DFT results

vdW-DF predicts that a neutral Ge self-interstitial in Mo2SiGe3 [Pmc21, #26] (periodic cell with 24 atoms) has a density of states within about 0.4 eV of the Fermi level of 0.330 states/eV per atom.
GGA-PBE gives a sheet of Pb3SnO4 [Pmm2] (1 layer) a computed band gap of 2.37 eV.
Experiment gives MoTe2 (P63/mmc) a band gap of 1.04 eV (unstrained, layered flake in photodetector). r2SCAN+rVV10 gives Sb on the Te site in 2H-MoTe2 [P63/mmc, #194] (with 25% antimony) a computed widest gap near the Fermi level of 0.337 eV and a computed gap between filled and empty levels of 0.000 eV.
GGA-PBEsol gives a (11-20)-oriented CuPt-ordered In2AsSb surface [R3m, #160] (t_film = 8.9 Å) an electron affinity of 4.02 eV.
GGA-PBEsol predicts that a (100)-oriented FeCo2Ni3 surface [C2/m, #12] (t_film = 8.0 Å) has a net magnetic moment of 1.36 μB/atom.
GGA-PBEsol predicts that Mg4ZnCd3Te8 [R3m, #160] has a hole mass (harmonic mean over directions) of 0.256 m_e, a shear modulus (Hill average) of 13.57 GPa, a Young's modulus (Hill average) of 36.50 GPa, an elastic constant C11 of 61.56 GPa, an elastic constant C12 of 30.51 GPa and an elastic constant C13 of 26.54 GPa.
MACE-MPA-0 (machine-learned potential) gives CoIrCl6 [C2, #5] (remark: doubtful: it includes the strain energy of another functional's geometry) a formation energy of -0.64 eV/atom.
GGA-PBE gives P on the Si site (site 1 of 4) in CSi4 [C2/m, #12] (with 12.5% phosphorus) a density of states within about 0.4 eV of the Fermi level of 0.302 states/eV per atom.